When a lone Au ad-atom on Nb(100) is calculated with r2SCAN+rVV10, the closest Nb separation at the diffusion saddle point (lowest-barrier hop) is 2.68 angstrom, the Δz from the clean surface's topmost atom, at the saddle point of the hop with the lowest activation energy is 2.26 angstrom, the q<sub>Bader</sub> at the saddle point of the easiest hop is -0.75 e and the adatom spin moment magnitude (Hirshfeld) at the lowest-barrier hopping saddle point is 0.00 μ_B.